| Formula | Case | Method | Remark | Result |
|---|---|---|---|---|
| amorphous InGaZnO4 (cooled at 3 K/ps) | O atom (bonded to 2 In and 1 Ga at 1.83 to 2.15 Å), defect-free, quenched sample 7 | r²SCAN with semicore states | such values missed their lab check; a learned potential made the glass | quadrupole coupling C_Q of ¹⁷O 4.61 MHz |
| thorium impurity at the CSL Σ9 (221)[1-10] symmetric tilt boundary in fcc iridium | solute concentration at the boundary of 1 atom/0.89 nm² | r²SCAN | only its sign was checked against measurements | Rice-Wang change in the work of separation per solute atom (negative if embrittling) (solute at its most stable site on either fracture surface) -2.52 eV; change in the work of separation per area (solute at its most stable site on either fracture surface) -0.46 J/m² |
| gas-phase reaction Hf(OMe)4 + NH3 → Hf(NH2)(OMe)3 + MeOH | - | transition-state theory on CCSD(T)//PBE0-D3(BJ) | not checked against measurements; the saddle lies below the separated products; the barrier from the reactants' complex may be much higher | log10 of the rate per molecule in s⁻¹ under 100 Pa of the co-reactant (200 °C) -1.8; log10 of the rate per molecule in s⁻¹ under 100 Pa of the co-reactant (300 °C) -0.9; log10 of the rate per molecule in s⁻¹ under 100 Pa of the co-reactant (400 °C) -0.2 |
| one Br atom filling a single W vacancy 3.1 Å beneath the Si-terminated (112) facet of tetragonal-phase WSi₂ | Br relaxes off the site | rev-vdW-DF2 | metastable, as a structure with a displaced host atom lies over 1 eV lower | height of Br above the clean surface's top atoms -2.39 Å; displacement of Br from the lattice site 0.87 Å; distance from Br to the nearest Si 2.42 Å; distance from Br to the nearest W 2.66 Å; Bader charge of Br -0.65 e; largest displacement of a host atom 0.84 Å |
| fluorinated (-111) facet of m-HfO2 (θ_F = 18.3 nm⁻²) | C atom (bonded to 2 O and C) of intact adsorbed acetic acid, areal coverage of 0.76 per square nanometer | HSE06 ΔSCF on r²SCAN+rVV10 geometries | not checked against measurements; the surface is metastable, as it has a lower form; a bond of the surface opens; less sure, as electrons probably drifted into a level that the hole pulls down | core-level C 1s binding-energy shift (relative to C bonded to 2 O and C in gaseous AcOH) 1.21 eV |
| initially bare Cu(111), after adsorbing 9.1 I per nm² | reaction 1/2 I2(g) → I(surface), 0.66 nm² cell | rev-vdW-DF2//r²SCAN+rVV10 | r2SCAN+rVV10 missed its lab check; a rebuilt layer, which a real surface needn't reach | mean reaction energy (from zero up to this coverage) -1.14 eV; mean reaction energy (from 6.1 per nm² up to this coverage) 0.04 eV |
| clean Ru(0001) | intact adsorbed SiMe3(NHSiMe3), areal coverage of 0.99 per square nanometer | r²SCAN on r²SCAN+rVV10 geometries | at best metastable, as a reacted form is lower | work function with the adsorbate 4.01 eV |
| amorphous mixed oxide of indium, gallium and zinc in the atomic proportions 2:1:3 | In atom (neighbours O at 2.07, 2.18, 2.19, 2.19, 2.32 and 2.52 Å; nearest metal Zn at 2.98 Å; 4.1 Å from the defect) at an O vacancy (charge +1; the missing O was bonded to 1 Ga and 2 Zn; nearest metals Ga at 1.7 Å, Zn at 2.0 Å, Zn at 2.1 Å, Zn at 3.0 Å and Ga at 3.5 Å) | r²SCAN | a learned potential made the glass; this form is never the stable one in HSE06 | net s spin on the atom (in its PAW sphere) 0.002 electrons; net p spin on the atom (in its PAW sphere) 0.001 electrons; net d spin on the atom (in its PAW sphere) 0.000 electrons |